Relaxed structures from a DFT study of interstitial F near the interface of Si4O5N2 on Si(001)

They can include metastable forms and reference structures, such as a clean host or a free molecule. Learned potentials proposed many of the starting structures, and made any amorphous part.

A periodic cell (FH12N44O108Si308, net moment 1 μB), relaxed in HSE06:
473
Lattice="11.5491 11.5491 0 -11.5491 11.5491 0 -0.5436 -0.5228 28.8671" pbc="T T T"
O -0.647 7.26 0.144
O -0.645 18.818 0.168
O -8.239 11.322 0.339
O 3.279 11.311 0.329
O -11.153 11.357 0.333
O 0.376 11.353 0.325
Si 4.397 7.45 0.412
Si -1.267 11.412 0.514
Si 10.303 11.421 0.526
Si -2.246 3.831 0.565
Si -6.594 11.27 0.613
Si 4.921 11.332 0.583
Si -6.339 14.761 0.642
Si -2.302 15.37 0.559
O 5.161 17.6 0.614
Si 2.216 3.563 0.655
Si -6.975 7.553 0.681
Si 2.188 15.122 0.666
Si 5.176 14.852 0.837
Si -2.08 7.433 0.992
Si 2.192 7.63 1.045
Si -2.083 18.997 1.005
Si 2.275 19.138 1.046
Si -9.695 11.357 1.136
Si 1.829 11.363 1.134
O -5.788 16.083 1.407
O 5.544 7.106 1.515
Si -1.999 13.337 1.825
Si 9.566 13.339 1.828
O -5.994 8.097 1.86
Si 1.825 5.537 2.042
Si -1.995 9.566 1.968
Si 9.562 9.568 1.975
Si 5.479 16.8 2.048
Si 5.471 13.013 2.134
Si -6.078 13.057 2.126
Si 1.8 17.078 2.05
Si -2.148 5.508 2.228
Si -9.699 13.388 2.24
Si 1.836 13.387 2.242
Si -2.195 17.065 2.234
Si -6.006 9.688 2.297
Si 5.534 9.877 2.325
Si 1.798 9.447 2.41
Si 1.82 20.98 2.397
Si 5.617 5.75 2.451
Si -3.976 13.286 3.27
Si 7.58 13.252 3.262
Si -0.187 1.864 3.418
Si -4.141 5.595 3.422
Si -0.127 5.558 3.441
Si 7.602 9.578 3.367
Si -3.926 9.655 3.4
Si -0.2 13.411 3.418
Si -0.157 17.106 3.427
Si -0.224 9.46 3.54
Si 3.66 17.107 3.521
Si -0.207 21.007 3.533
Si 3.609 5.594 3.616
Si -7.85 13.291 3.641
Si 3.693 13.252 3.638
Si 3.714 9.489 3.703
Si -7.853 9.576 3.748
Si -3.992 17.217 3.69
Si -4.041 7.606 4.71
Si 7.503 15.184 4.737
Si -0.187 7.499 4.828
Si 7.575 11.438 4.787
Si -3.964 11.494 4.823
Si -0.19 11.456 4.797
Si 11.369 11.454 4.792
Si -4.022 15.171 4.815
Si -0.184 19.047 4.825
Si -0.163 3.703 4.872
Si 7.577 7.674 4.86
Si 3.706 15.221 4.919
Si -0.168 15.253 4.868
Si 3.71 19.066 4.881
Si 3.679 7.523 4.959
Si 3.655 11.391 5.019
Si -7.844 15.232 4.954
Si -7.898 11.459 5.058
Si -2.137 7.533 6.146
Si -2.132 3.701 6.167
Si -5.898 7.555 6.189
Si 1.715 7.556 6.239
Si 5.648 7.567 6.238
Si -5.885 11.43 6.228
Si 1.683 11.43 6.241
Si 5.661 11.411 6.205
Si 9.472 11.445 6.183
Si -2.072 11.452 6.204
Si -2.104 15.235 6.21
Si 1.754 15.233 6.239
Si 5.651 15.215 6.216
Si -2.072 19.127 6.233
Si 1.748 19.085 6.191
Si 1.747 3.683 6.259
Si -9.875 11.442 6.258
Si -5.899 15.222 6.254
Si -2.126 5.629 7.546
Si -2.101 9.483 7.514
Si 1.72 21.03 7.538
Si 1.725 1.779 7.628
Si -5.896 5.623 7.552
Si 1.746 5.63 7.598
Si -5.923 9.483 7.555
Si 1.703 9.498 7.563
Si 5.622 9.499 7.58
Si 9.481 9.523 7.563
Si -5.92 13.31 7.614
Si -2.077 13.332 7.605
Si 1.735 13.325 7.606
Si 5.631 13.303 7.582
Si 9.455 13.34 7.569
Si -5.895 17.178 7.585
Si -2.111 17.18 7.572
Si 1.754 17.178 7.581
Si -4.012 5.63 8.949
Si -0.196 5.634 8.936
Si 3.699 5.637 8.934
Si -7.891 9.499 8.871
Si -4.005 9.493 8.913
Si -0.196 9.498 8.919
Si 3.649 9.508 8.887
Si 7.551 9.501 8.927
Si -7.868 13.301 8.934
Si 3.688 13.3 8.915
Si 7.537 13.305 8.939
Si -0.176 17.182 8.943
Si 3.706 17.183 8.916
Si -0.16 21.059 8.935
Si -0.187 1.78 8.964
Si -4.006 13.308 8.958
Si -0.162 13.321 8.972
Si -4.003 17.183 8.969
Si -0.159 -0.144 10.336
Si -4.024 3.68 10.271
Si -0.173 3.697 10.298
Si -7.883 7.599 10.252
Si -4.014 7.584 10.279
Si -0.172 7.593 10.276
Si 3.662 7.605 10.263
Si 7.539 7.591 10.29
Si -7.885 11.38 10.291
Si -4.019 11.389 10.329
Si -0.168 11.392 10.331
Si 3.663 11.39 10.294
Si 7.53 11.398 10.331
Si -7.861 15.227 10.27
Si -4.02 15.232 10.287
Si -0.159 15.243 10.301
Si 3.692 15.225 10.256
Si -0.163 19.144 10.28
Si -2.111 3.646 11.614
Si 1.773 3.662 11.638
Si -2.085 7.612 11.628
Si -5.962 7.665 11.606
Si 5.587 7.668 11.612
Si -5.946 15.236 11.632
Si -2.1 15.195 11.618
Si 1.784 15.208 11.638
Si 5.604 15.235 11.623
Si -2.078 19.163 11.632
Si 1.748 7.566 11.658
Si -9.774 11.388 11.701
Si -5.978 11.391 11.666
Si -2.089 11.4 11.691
Si 1.77 11.382 11.697
Si 5.57 11.396 11.668
Si 9.463 11.401 11.691
Si 1.757 19.113 11.656
Si -2.063 5.617 12.834
Si -6.007 5.697 12.836
Si 5.542 5.699 12.841
Si -2.059 17.168 12.836
Si 1.759 5.593 12.961
Si -5.98 13.311 13.018
Si 5.568 13.314 13.018
Si 1.765 17.14 12.959
Si -2.102 1.768 13.057
Si 1.755 1.764 13.066
Si -9.742 9.464 13.082
Si -5.93 9.526 13.11
Si -2.098 9.497 13.076
Si 1.807 9.465 13.085
Si 5.62 9.529 13.114
Si 9.452 9.499 13.079
Si -2.1 13.316 13.059
Si 1.753 13.309 13.063
Si -4.03 5.778 14.027
Si -4.028 17.328 14.027
Si -0.21 5.444 14.242
Si -0.205 16.992 14.241
Si 3.7 5.677 14.301
Si 3.703 17.224 14.299
Si -0.18 1.716 14.438
Si -0.149 9.425 14.399
Si -4.064 13.279 14.379
Si -0.179 13.263 14.439
Si 7.484 13.28 14.379
Si -7.869 13.368 14.437
Si 3.678 13.366 14.436
Si -0.148 20.971 14.398
Si -7.833 9.46 14.523
Si 3.717 9.461 14.528
Si -3.991 9.629 14.511
Si 7.559 9.629 14.516
Si -4.221 3.867 15.275
Si -4.22 15.417 15.275
Si -0.121 7.367 15.524
Si -0.122 18.912 15.525
Si -4.016 7.546 15.573
Si 7.533 7.543 15.577
Si 3.61 3.816 15.739
Si 3.608 15.363 15.738
Si -0.267 3.622 15.826
Si -11.735 11.319 15.802
Si -0.185 11.319 15.807
Si -7.816 11.452 15.809
Si 3.733 11.453 15.815
Si -0.265 15.17 15.825
Si -7.807 7.47 15.861
Si 3.743 7.471 15.866
Si -3.929 11.54 16.053
Si 7.617 11.542 16.055
Si -2.486 3.866 16.739
Si -2.484 15.411 16.739
Si -2.063 7.084 16.763
Si -5.926 15.997 16.786
Si 5.62 15.999 16.784
Si -2.065 18.623 16.765
Si -5.763 6.799 16.933
Si 5.787 6.796 16.94
Si 1.694 6.88 16.917
Si 1.695 18.424 16.914
Si -9.804 11.742 17.011
Si 1.745 11.742 17.018
H -9.822 13.242 17.003
H 1.726 13.242 17.011
Si 1.7 4.377 17.052
Si 1.699 15.924 17.053
Si -5.975 11.512 17.304
Si 5.572 11.517 17.313
N -2.26 5.433 17.403
N -2.262 16.974 17.414
Si -1.872 11.514 17.473
Si 9.675 11.513 17.466
O -3.256 2.763 17.762
O -3.254 14.302 17.753
O 1.39 7.843 18.22
O -6.19 10.119 18.204
O 5.355 10.124 18.211
O 1.392 19.379 18.222
O -5.508 15.498 18.329
O 6.035 15.503 18.329
N -1.791 7.639 18.401
O -2.083 10.235 18.447
O 9.462 10.232 18.438
N -5.907 12.899 18.413
N 5.64 12.902 18.424
N -1.798 19.184 18.399
O -1.313 1.111 18.529
O 1.975 3.713 18.535
O -5.257 6.985 18.486
O 6.292 6.976 18.496
O -1.313 12.664 18.536
O 1.971 15.267 18.54
Si -4.651 14.144 18.589
Si 6.895 14.152 18.595
Si -1.856 6.015 18.937
Si -1.86 17.563 18.947
Si -9.707 11.501 19.346
O -0.426 5.455 19.449
Si -2.165 8.942 19.413
Si 1.841 11.505 19.355
Si -2.174 20.489 19.403
Si -7.123 9.948 19.546
O -0.43 17.009 19.466
O -8.13 8.673 19.561
O 3.415 8.677 19.566
Si 4.422 9.951 19.553
N -7.992 11.451 19.598
N 3.555 11.456 19.609
Si 1.809 8.377 19.68
Si 1.814 19.922 19.676
Si -7.014 12.876 19.775
Si 4.532 12.88 19.787
N 1.042 1.489 19.935
Si -4.413 7.07 19.87
N 1.04 13.044 19.942
Si -4.415 18.621 19.88
Si -0.682 1.313 20.029
Si 1.915 3.043 20.014
N -3.75 8.671 20.011
N 7.792 8.676 20.008
N -10.36 9.99 20.032
N 1.189 9.995 20.046
Si -0.684 12.869 20.037
Si 1.913 14.598 20.019
N -3.073 5.929 20.11
O -4.141 13.853 20.086
O 7.398 13.867 20.096
N -3.07 17.487 20.13
N -8.074 14.074 20.555
N 3.472 14.08 20.562
O 1.351 7.106 20.668
O -1.172 9.032 20.745
O 1.354 18.658 20.673
O -1.177 20.572 20.731
Si 0.436 5.709 20.804
O -6.139 9.713 20.804
O 5.406 9.716 20.812
O -3.994 11.244 20.832
O 7.545 11.254 20.814
Si 0.437 17.264 20.817
O -1.402 2.478 20.902
H -5.416 6.844 20.913
H 6.135 6.85 20.927
O -0.935 11.54 20.908
O 10.617 11.532 20.899
O -1.404 14.036 20.909
O 1.314 4.3 20.953
O 1.316 15.855 20.961
Si -4.539 9.741 21.073
Si 7.008 9.749 21.068
Si -0.096 10.193 21.177
Si -4.507 12.737 21.225
Si 7.037 12.743 21.227
Si -0.099 21.729 21.158
N -6.187 12.718 21.32
N 5.357 12.726 21.336
Si -2.547 5.644 21.714
Si -2.539 17.206 21.735
N -0.815 5.882 22.01
N -0.805 17.439 22.034
H -8.651 12.06 22.056
H 2.898 12.072 22.08
Si -7.677 13.154 22.051
Si 3.866 13.172 22.063
O -2.917 4.15 22.201
O -2.907 15.71 22.222
Si -2.301 2.665 22.261
Si -2.3 14.22 22.272
O -3.572 13.221 22.449
O 7.982 13.21 22.449
O -3.48 6.676 22.542
O -4.25 9.249 22.601
O 7.311 9.271 22.598
O -3.467 18.243 22.567
O -11.016 10.33 22.652
O 0.543 10.372 22.67
Si -4.344 7.795 23.308
Si 7.22 7.826 23.321
O -5.933 7.422 23.363
O 5.632 7.448 23.38
O -1.396 2.442 23.573
O -7.604 13.57 23.625
O 3.923 13.616 23.631
O -1.394 13.978 23.58
H 1.19 4.692 23.712
Si -0.61 6.164 23.699
H 1.273 16.325 23.72
Si -0.605 17.722 23.726
O -0.759 7.743 24.068
Si -10.555 10.864 24.136
O -0.77 19.302 24.087
Si 1.009 10.886 24.164
H -4.485 4.346 24.343
N 0.832 5.451 24.274
O -8.335 8.075 24.345
O 3.229 8.102 24.341
O -9.054 11.464 24.322
N 0.837 17.013 24.317
O -1.923 5.531 24.431
O 2.512 11.492 24.372
H -4.502 15.963 24.357
O -1.921 17.101 24.462
O 0.034 0.527 24.583
O 0.053 12.096 24.635
Si -6.855 7.5 24.69
Si 4.707 7.533 24.702
Si -1.058 1.652 24.936
N -3.738 7.717 24.908
Si -7.965 12.541 24.873
Si 3.578 12.609 24.902
N -3.731 19.32 24.926
Si -1.076 13.198 24.956
N 0.884 9.471 25.121
N 0.872 21.024 25.125
N -4.449 4.928 25.166
N -4.452 16.535 25.186
Si -3.179 6.067 25.303
Si -0.636 8.739 25.346
O -6.65 11.725 25.343
Si -3.177 17.662 25.321
O -6.95 6.014 25.365
O 4.603 6.06 25.398
O 4.93 11.857 25.383
Si -0.65 20.301 25.363
Si -9.363 8.488 25.55
Si 2.189 8.471 25.545
O -1.754 9.888 25.459
O 9.783 9.909 25.473
O -2.345 12.432 25.601
O 9.222 12.466 25.621
N -6.184 8.598 25.833
N 5.364 8.644 25.843
Si 1.332 5.507 25.924
O -0.503 2.743 25.977
Si -4.499 8.793 26.029
Si 7.048 8.851 26.047
N -4.273 10.501 25.993
N 7.27 10.572 26.041
O -0.591 14.308 26.015
Si 1.327 17.091 25.97
O -8.474 13.433 26.12
O 3.038 13.509 26.132
Si -5.821 5.138 26.163
O 1.808 7.03 26.185
Si -5.826 16.714 26.186
O 1.798 18.616 26.226
O 2.428 4.369 26.265
Si -2.657 10.986 26.252
Si 8.902 11.02 26.271
O 2.457 16.015 26.393
Si -5.623 11.416 26.575
Si 5.931 11.516 26.63
O -0.649 7.883 26.711
O 2.934 9.316 26.692
O -8.599 9.365 26.658
N -6.453 15.207 26.716
O -0.665 19.454 26.733
N 5.084 15.232 26.807
N -2.68 6.143 26.924
Si -8.149 14.811 26.946
N -2.7 17.726 26.947
N 0 5.226 26.991
Si 3.392 14.845 27.019
N -0.022 16.795 27.004
O -5.011 12.814 27.101
Si -7.105 9.101 27.179
Si 4.449 9.159 27.185
Si -0.404 3.591 27.343
O 6.495 12.888 27.28
O -5.254 6.027 27.407
Si -1.09 6.484 27.408
Si -0.425 15.162 27.37
Si -1.106 18.055 27.431
O -4.092 8.359 27.545
O -5.279 17.561 27.483
O 7.431 8.385 27.558
N 5.058 10.626 27.845
O -2.349 10.994 27.849
Si -5.456 14.218 27.777
Si -3.917 6.777 27.935
N -6.455 10.553 27.859
O 9.223 11.015 27.864
Si 6.062 14.317 27.943
Si -3.94 18.354 27.962
O 0.698 14.394 28.228
O 0.683 2.839 28.255
O -1.708 3.558 28.262
F 3.702 5.673 28.302
O -7.18 7.917 28.256
O 4.471 8.103 28.391
O -4.127 14.892 28.413
O -1.674 15.179 28.367
O -4.15 3.453 28.538
H 1.114 7.311 28.556
H 1.208 18.843 28.556
N -8.37 14.517 28.671
N 3.175 14.554 28.734

A periodic cell (FH12N44O108Si308, charge -1), relaxed in HSE06:
473
Lattice="11.5491 11.5491 0 -11.5491 11.5491 0 -0.5436 -0.5228 28.8671" pbc="T T T"
O -0.611 7.291 0.175
O -0.615 18.835 0.183
O -11.152 11.351 0.337
O 0.384 11.373 0.319
O -8.245 11.331 0.354
O 3.295 11.266 0.378
Si 4.993 7.265 0.514
Si -1.252 11.433 0.533
Si 10.306 11.419 0.536
Si -2.241 3.836 0.576
Si 4.949 11.219 0.615
Si -6.602 11.307 0.64
Si -2.248 15.389 0.583
O 5.166 17.592 0.628
Si 2.184 3.558 0.659
Si -6.965 7.548 0.688
Si 2.2 15.115 0.665
Si 5.188 14.831 0.833
Si -6.363 15.002 0.834
Si -2.057 7.453 1.015
Si -2.061 19.015 1.02
Si 2.069 7.609 1.112
Si 1.831 11.343 1.149
Si -9.7 11.355 1.15
Si 2.285 19.13 1.056
O 3.682 7.773 1.369
O 6.176 8.104 1.437
O -5.97 8.114 1.841
Si -1.983 13.348 1.844
Si 9.566 13.34 1.836
Si 1.739 5.489 2.047
Si -2.004 9.586 1.986
Si 9.566 9.584 2
Si -6.02 16.994 1.988
Si 1.797 17.068 2.049
Si 5.656 9.52 2.1
Si 5.478 12.989 2.121
Si -6.065 13.12 2.101
Si 5.47 16.778 2.056
Si -2.168 5.514 2.235
Si -9.701 13.379 2.25
Si 1.851 13.377 2.24
Si -2.184 17.074 2.238
Si -6.014 9.698 2.308
Si 1.825 20.972 2.402
Si 1.698 9.457 2.452
Si -3.974 13.285 3.272
Si 7.573 13.258 3.264
Si -0.188 1.859 3.428
Si 3.672 5.541 3.45
Si -4.156 5.598 3.427
Si 7.612 9.641 3.397
Si -3.939 9.656 3.408
Si -0.183 13.41 3.427
Si -0.155 17.104 3.434
Si -0.165 5.535 3.465
Si -4.162 17.134 3.451
Si 3.65 17.088 3.523
Si -0.197 21.003 3.536
Si 3.755 9.432 3.573
Si -0.282 9.489 3.6
Si 3.709 13.235 3.635
Si -7.835 13.278 3.634
Si -7.854 9.556 3.756
Si -4.051 7.606 4.714
Si 7.508 7.602 4.715
Si 7.496 15.185 4.738
Si -0.206 7.49 4.833
Si 3.692 7.47 4.842
Si 11.371 11.448 4.796
Si -3.966 11.495 4.826
Si -0.204 11.475 4.832
Si 7.582 11.471 4.82
Si -4.041 15.196 4.762
Si -0.192 19.04 4.823
Si -0.182 3.688 4.893
Si 3.681 11.323 4.947
Si -7.85 15.247 4.898
Si 3.704 15.202 4.92
Si -0.168 15.252 4.871
Si 3.701 19.047 4.884
Si -7.896 11.449 5.051
Si -2.14 19.075 6.146
Si -2.146 3.685 6.179
Si 1.757 3.678 6.236
Si -5.907 7.548 6.192
Si -2.149 7.523 6.153
Si 1.743 7.522 6.177
Si 5.63 7.545 6.169
Si -5.888 11.425 6.228
Si 1.717 11.397 6.207
Si 5.649 11.405 6.2
Si 9.477 11.437 6.193
Si -2.087 11.461 6.222
Si -5.913 15.219 6.215
Si -2.128 15.24 6.181
Si 1.753 15.219 6.239
Si 5.645 15.209 6.219
Si 1.738 19.073 6.192
Si -9.87 11.436 6.256
Si -2.108 9.478 7.514
Si 1.716 9.462 7.523
Si 5.617 9.468 7.541
Si 9.448 9.474 7.511
Si -5.903 17.173 7.548
Si -2.124 17.173 7.548
Si 1.715 21.021 7.533
Si 1.728 1.78 7.616
Si -2.136 5.619 7.551
Si 1.746 5.623 7.575
Si -5.929 9.478 7.554
Si -5.925 13.317 7.596
Si -2.098 13.347 7.6
Si 1.746 13.294 7.583
Si 5.62 13.294 7.58
Si 9.449 13.328 7.58
Si 1.75 17.166 7.58
Si 5.649 17.165 7.555
Si -0.193 5.627 8.923
Si 3.699 5.63 8.913
Si -7.898 9.493 8.87
Si -4.011 9.486 8.914
Si -0.185 9.482 8.893
Si 3.652 9.489 8.863
Si 7.536 9.482 8.903
Si -7.868 13.299 8.924
Si -0.164 13.309 8.945
Si 3.682 13.293 8.915
Si 7.527 13.292 8.939
Si -4.017 17.176 8.946
Si -0.189 17.174 8.927
Si 3.701 17.176 8.917
Si -0.187 21.033 8.9
Si -0.184 1.775 8.958
Si -4.019 5.622 8.955
Si -4.021 13.312 8.955
Si 3.661 7.594 10.249
Si -0.172 -0.165 10.31
Si -4.03 3.669 10.27
Si -0.172 3.693 10.291
Si -7.887 7.594 10.251
Si -4.018 7.578 10.281
Si -0.172 7.585 10.264
Si 7.532 7.579 10.276
Si -7.888 11.378 10.285
Si -4.026 11.387 10.322
Si -0.169 11.379 10.308
Si 3.662 11.373 10.279
Si 7.522 11.378 10.318
Si -7.863 15.225 10.259
Si -4.029 15.234 10.279
Si -0.161 15.231 10.281
Si 3.687 15.218 10.256
Si -0.169 19.134 10.268
Si -2.111 3.64 11.608
Si 1.773 3.658 11.632
Si -2.084 7.606 11.621
Si 1.748 7.559 11.647
Si -5.966 7.66 11.606
Si 5.583 7.66 11.603
Si -5.952 15.234 11.628
Si -2.103 15.188 11.603
Si 1.776 15.205 11.631
Si 5.599 15.227 11.623
Si 1.749 19.109 11.649
Si -2.084 19.155 11.62
Si -9.785 11.377 11.685
Si -5.983 11.387 11.663
Si -2.089 11.392 11.677
Si 1.767 11.373 11.682
Si 5.565 11.384 11.659
Si 9.457 11.39 11.677
Si -2.064 5.612 12.829
Si -6.009 5.691 12.835
Si 5.539 5.696 12.839
Si -2.059 17.159 12.826
Si -2.104 1.759 13.048
Si 1.758 5.589 12.955
Si -5.984 13.308 13.014
Si -2.102 13.309 13.047
Si 5.565 13.304 13.012
Si 1.76 17.136 12.955
Si 1.748 1.755 13.054
Si -9.746 9.46 13.076
Si -5.933 9.522 13.11
Si -2.1 9.493 13.07
Si 1.803 9.459 13.075
Si 5.616 9.52 13.108
Si 9.45 9.491 13.07
Si 1.749 13.302 13.052
Si -4.031 5.774 14.024
Si -4.027 17.321 14.021
Si -0.211 5.441 14.239
Si -0.209 16.99 14.239
Si 3.697 5.674 14.299
Si 3.699 17.221 14.297
Si -0.183 1.71 14.433
Si -0.152 9.419 14.394
Si -4.064 13.276 14.374
Si -0.182 13.259 14.431
Si 7.483 13.275 14.373
Si -7.875 13.362 14.43
Si 3.674 13.361 14.428
Si -0.152 20.968 14.394
Si -7.836 9.458 14.523
Si 3.713 9.456 14.521
Si -3.992 9.625 14.511
Si 7.557 9.623 14.509
Si -4.219 3.864 15.272
Si -4.218 15.413 15.273
Si -0.124 7.362 15.524
Si -0.122 18.911 15.524
Si -4.015 7.541 15.573
Si -4.013 19.088 15.572
Si 3.606 3.811 15.735
Si 3.607 15.359 15.734
Si -0.267 3.618 15.824
Si -11.736 11.315 15.801
Si -0.188 11.316 15.801
Si 3.73 11.449 15.808
Si -7.819 11.451 15.811
Si -0.267 15.166 15.822
Si -7.807 7.467 15.861
Si 3.742 7.468 15.864
Si -3.932 11.539 16.053
Si 7.617 11.537 16.05
Si -2.485 3.864 16.74
Si -2.485 15.411 16.741
Si -2.064 7.078 16.768
Si -5.929 15.994 16.78
Si 5.621 15.994 16.781
Si -2.062 18.625 16.768
Si -5.761 6.796 16.936
Si 5.79 6.794 16.936
Si 1.693 6.876 16.917
Si 1.694 18.424 16.915
Si -9.806 11.74 17.014
Si 1.743 11.739 17.013
H -9.826 13.24 17.006
H 1.724 13.239 17.005
Si 1.698 15.922 17.05
Si 1.7 4.373 17.054
Si -5.979 11.515 17.31
Si 5.57 11.513 17.305
N -2.261 5.428 17.413
N -2.256 16.975 17.415
Si -1.874 11.513 17.469
Si 9.676 11.511 17.468
O -3.257 2.756 17.756
O -3.258 14.306 17.759
O 1.387 7.837 18.221
O -6.196 10.122 18.209
O 5.353 10.12 18.204
O 1.393 19.381 18.224
O -5.514 15.499 18.326
O 6.036 15.498 18.325
N -1.794 7.638 18.404
O -2.081 10.233 18.445
O 9.465 10.232 18.444
N -5.912 12.899 18.424
N 5.639 12.898 18.418
N -1.792 19.186 18.404
O -1.312 1.111 18.53
O 1.977 3.713 18.541
O -5.252 6.981 18.491
O 6.302 6.975 18.49
O -1.313 12.663 18.532
O 1.97 15.265 18.538
Si -4.656 14.148 18.593
Si 6.895 14.146 18.589
Si -1.859 6.015 18.948
Si -1.854 17.564 18.948
Si -2.166 8.943 19.414
Si -9.708 11.503 19.352
Si 1.84 11.504 19.351
Si -2.167 20.491 19.412
O -0.429 5.459 19.465
Si 4.422 9.95 19.547
O -0.426 17.009 19.47
O -8.132 8.676 19.567
O 3.414 8.676 19.56
Si -7.125 9.951 19.553
N -7.995 11.454 19.61
N 3.555 11.454 19.604
Si 1.809 8.376 19.678
Si 1.811 19.924 19.68
Si -7.018 12.879 19.791
Si 4.533 12.878 19.782
N 1.04 1.493 19.939
Si -4.412 7.075 19.878
N 1.04 13.043 19.938
Si -4.409 18.619 19.878
Si -0.684 1.318 20.031
Si 1.915 3.047 20.022
N -3.751 8.677 20.014
N 7.797 8.674 20.011
N -10.361 9.993 20.039
N 1.189 9.994 20.042
Si -0.684 12.868 20.033
Si 1.914 14.596 20.017
N -3.071 5.938 20.126
O -4.15 13.864 20.093
O 7.401 13.859 20.088
N -3.065 17.484 20.128
N -8.076 14.078 20.57
N 3.474 14.079 20.557
O 1.353 7.11 20.671
O -1.171 9.033 20.745
O 1.355 18.659 20.677
O -1.172 20.58 20.743
Si 0.436 5.715 20.818
O -6.139 9.716 20.809
O 5.407 9.714 20.803
O 7.548 11.249 20.825
O -3.999 11.252 20.824
Si 0.44 17.263 20.823
O -1.406 2.485 20.899
H 6.135 6.845 20.92
H -5.417 6.852 20.92
O -0.936 11.538 20.902
O 10.615 11.538 20.903
O -1.404 14.034 20.906
O 1.312 4.304 20.959
O 1.319 15.853 20.961
Si -4.538 9.748 21.076
Si 7.007 9.744 21.072
Si -0.093 10.194 21.176
Si -4.509 12.743 21.23
Si 7.039 12.741 21.227
Si -0.094 21.741 21.172
N -6.189 12.723 21.336
N 5.36 12.724 21.329
Si -2.542 5.661 21.734
Si -2.535 17.205 21.735
N -0.809 5.899 22.028
N -0.801 17.438 22.039
H -8.651 12.072 22.081
H 2.901 12.075 22.077
Si -7.676 13.165 22.075
Si 3.871 13.171 22.062
O -2.911 4.162 22.211
O -2.907 15.709 22.216
Si -2.301 2.674 22.263
Si -2.298 14.221 22.271
O 7.979 13.221 22.446
O -3.568 13.219 22.45
O -3.474 6.698 22.557
O -4.243 9.268 22.605
O 7.295 9.261 22.6
O -3.463 18.244 22.557
O -11 10.367 22.66
O 0.549 10.378 22.664
Si -4.333 7.82 23.329
Si 7.217 7.812 23.323
O -5.919 7.441 23.383
O 5.638 7.405 23.375
O -1.393 2.44 23.567
O -7.597 13.588 23.646
O 3.938 13.616 23.627
O -1.393 13.986 23.578
Si -0.602 6.185 23.722
H 1.233 16.281 23.745
Si -0.604 17.723 23.735
H 1.161 4.677 23.753
O -0.757 7.762 24.094
O -0.755 19.304 24.099
Si -10.539 10.892 24.155
Si 1.013 10.896 24.162
N 0.837 5.466 24.295
O 3.233 8.084 24.336
N 0.842 17.014 24.319
H -4.465 4.38 24.371
O -1.924 5.556 24.443
O -8.318 8.094 24.353
O -9.038 11.495 24.362
O 2.511 11.513 24.362
H -4.532 15.979 24.419
O -1.925 17.103 24.462
O 0.048 0.554 24.603
O 0.046 12.1 24.622
Si -6.839 7.523 24.712
Si 4.717 7.531 24.704
Si -1.058 1.669 24.945
N -3.729 7.759 24.93
Si -7.958 12.585 24.921
Si 3.588 12.613 24.904
N -3.714 19.32 24.919
Si -1.066 13.213 24.957
N 0.891 9.489 25.122
N 0.881 21.039 25.124
N -4.434 4.966 25.192
Si -3.165 6.105 25.329
N -4.448 16.544 25.251
Si -3.168 17.669 25.341
O -6.934 6.041 25.395
O 4.626 6.076 25.443
Si -0.628 8.765 25.369
O -6.632 11.793 25.407
O 4.929 11.853 25.39
Si -0.639 20.313 25.37
Si 2.206 8.491 25.546
O -1.754 9.914 25.484
O 9.794 9.92 25.478
Si -9.354 8.505 25.552
O -2.336 12.464 25.623
O 9.228 12.474 25.628
N -6.177 8.628 25.849
N 5.386 8.676 25.787
Si 1.345 5.534 25.947
O -0.534 2.787 25.972
Si 7.058 8.862 26.028
N -4.279 10.559 26.046
N 7.28 10.582 26.037
O -0.552 14.328 25.995
Si 1.339 17.102 25.972
Si -4.496 8.84 26.054
O 3.05 13.527 26.124
Si -5.805 5.161 26.192
O 1.792 7.064 26.185
O -8.475 13.48 26.157
O 1.804 18.628 26.215
O 2.438 4.397 26.284
Si -2.651 11.018 26.279
Si 8.906 11.028 26.28
Si -5.823 16.731 26.256
O 2.472 16.029 26.396
Si 5.92 11.492 26.645
O -0.64 7.918 26.739
O -8.598 9.378 26.667
O 2.967 9.359 26.656
Si -5.634 11.467 26.663
O -0.645 19.47 26.742
N -6.452 15.231 26.797
N 5.099 15.246 26.815
N -2.658 6.18 26.947
N 0.012 5.247 27.012
Si -8.153 14.853 27.012
Si 3.406 14.855 27.021
N -0.006 16.807 27.01
N -2.68 17.748 26.961
Si -7.108 9.108 27.2
Si 4.471 9.104 27.177
O -5.11 12.848 27.317
O 6.48 12.874 27.286
Si -0.394 3.608 27.352
O -5.231 6.044 27.439
Si -1.064 6.514 27.435
Si -0.4 15.168 27.362
Si -1.085 18.071 27.447
O 7.441 8.398 27.539
O -4.087 8.389 27.564
O -5.255 17.556 27.574
N -6.464 10.546 27.896
N 5.07 10.585 27.854
O -2.344 11.027 27.873
O 9.228 11.021 27.871
Si -5.488 14.309 27.944
Si 6.074 14.311 27.941
Si -3.897 6.809 27.958
Si -3.905 18.388 27.99
O 0.7 2.811 28.216
O -7.197 7.896 28.244
O 4.476 7.935 28.219
O 0.722 14.397 28.216
O -1.675 3.59 28.305
F 3.691 5.703 28.331
O -1.656 15.155 28.341
O -4.126 3.437 28.515
H 1.263 7.279 28.546
O -4.102 14.945 28.48
H 1.237 18.833 28.56
N -8.378 14.56 28.728
N 3.189 14.552 28.733
